DFT results

| crystal | space group | theory | result |
|---|---|---|---|
| Zn₂P₂S₆ | #2 | r2SCAN+rVV10 | exfoliation energy 15.7 meV/Å² |
| BeO₂H₂ | #5 | r2SCAN+rVV10 | exfoliation energy 17.8 meV/Å² |
| InOCl | Pmmn | rev-vdW-DF2 | exfoliation energy 11.7 meV/Å²; depth of a free layer's lowest empty level below the vacuum's 5.24 eV |
| IrSCl3 | Cm | r2SCAN+rVV10 | exfoliation energy 12.5 meV/Å² |
| NbKOCl₄ | #5 | r2SCAN+rVV10 | exfoliation energy 12.9 meV/Å²; depth of a free layer's lowest empty level below the vacuum's 5.37 eV |
| 2H-PbI₂ | - | vdW-DF-cx | exfoliation energy 12.8 meV/Å² |
| Zr₅S₉Cl₂ | #12 | r2SCAN+rVV10 | exfoliation energy 15.8 meV/Å² |
| WTe₂ | #160 | r2SCAN+D4 | exfoliation energy 19.0 meV/Å² |
| NbTeSCl2 | Cm | r2SCAN+rVV10 | exfoliation energy 15.1 meV/Å² |
| LiSO₃F | #12 | r2SCAN+rVV10 | exfoliation energy 15.0 meV/Å² |
| PdTeS | #4 | r2SCAN+rVV10 | exfoliation energy 24.5 meV/Å² |
| α-GeTe | R3m | r2SCAN+D4 | exfoliation energy 21.6 meV/Å² |
| Mg₃Si₄O₁₂H₂ | #2 | r2SCAN+rVV10 | exfoliation energy 15.6 meV/Å²; depth of a free layer's highest filled level below the vacuum's 8.47 eV; net moment of a free layer 0 μB per nm²; computed excess of a free layer's least direct gap over its band gap 0.00 eV; computed excess of a free layer's band gap over the crystal's 0.20 eV |
| tetragonal BiOI | P4/nmm | r2SCAN+rVV10 | exfoliation energy 17.1 meV/Å² |
| Cr₂CCl₂ | #164 | r2SCAN+rVV10 | exfoliation energy 19.1 meV/Å² |
| InBi₂Te₃Cl₃ | #157 | r2SCAN+rVV10 | exfoliation energy 14.8 meV/Å² |